| crystal | space group | method | transverse speed of sound in a polycrystal [km/s] | elastic Debye temperature [K] |
|---|---|---|---|---|
| Co2Ir2Sb4TeSe3 | P1 | PET-OMat-S (machine-learned potential) | 2.654 | 323.4 |
| Mg2CrSO8 | Amm2 | r2SCAN | 3.993 | 582.7 |
| Ti3NiPd2Ge3 | Amm2 | PET-OMat-S (machine-learned potential) | 2.729 | 367.5 |
| SnSi5C6 | P3m1 | GFN1-xTB (tight binding) | 5.605 | 818.1 |